First-principles data

Within r2SCAN meta-GGA, the Pd-Cu-Au compound Pd4Cu5Au2 (C2/m, no. 12) is found to have a Pd–Cu nearest-neighbor distance of 2.63 angstrom, a NN Cu–Cu separation of 2.64 angstrom and a Cu–Au nearest-neighbor distance of 2.66 angstrom.

Sc5Rh4In (P4/mmm) was studied in r2SCAN meta-GGA, where its reflectivity at 450 nm equals 36 %, its reflectivity at 550 nm equals 44 %, its reflectivity at 633 nm equals 52 % and its reflectivity at 650 nm equals 53 %.

Within r2SCAN meta-GGA, Ca2TiSnSi2O10 (P-1) is found to have an effective mass of holes at an angle of 6° to [110] of 2.8 m₀, a hole mass 5° off the ab-plane normal of 4.7 m₀ and an effective mass of holes at an angle of 3° to [1−10] of 16 m₀.

C10H8N2O7P2Sn3 (P-1, no. 2) was studied in r²SCAN+rVV10, where its H–C nearest-neighbor distance equals 1.08 angstrom, its N–C nearest-neighbor distance equals 1.33 angstrom, its NN C–C separation equals 1.39 angstrom, its P–O nearest-neighbor distance equals 1.52 angstrom and its Sn–O nearest-neighbor distance equals 2.09 angstrom.